First-principles data

[PET-MAD-S 1.6 (machine-learned potential)] tetragonal RuTiCN [#119]: minimum optical phonon frequency ω_min at the Γ point (imaginary modes negative) = -62.66 cm-1
[HSE06 hybrid DFT] tetragonal ordered In0.4Al0.6P [#119]: calculated bandgap = 2.3 eV
[HSE06 hybrid DFT] rhombohedral ordered Mg0.2Cd0.8Se0.4Te0.6 [#160], 6 GPa (remark: without LO-TO splitting): highest phonon wavenumber at q = 0 (without LO–TO splitting) = 316 cm-1
[r2SCAN meta-GGA] trigonal In2AuPd [#164], +1.5% (0001) biaxial strain: minimum optical phonon frequency ω_min at the Γ point (imaginary modes negative) = 81.62 cm-1
[SevenNet-l3i5 (machine-learned potential)] NiCr [Pmma] (remark: without LO-TO splitting): highest phonon wavenumber at q = 0 (without LO–TO splitting) = 341 cm-1
[HSE06 hybrid DFT] tetragonal GaZnIr2 [#123]: minimum optical phonon frequency ω_min at the Γ point (imaginary modes negative) = 103.5 cm-1
[r2SCAN meta-GGA] trigonal TiCrSiC3 [#156], in the WTiSiC3 lattice: calculated bandgap = 0.0 eV
[GGA-PBEsol] trigonal Cd3Mg3SeTe5 [#156]: θ_D from the mean sound velocity = 170.3 K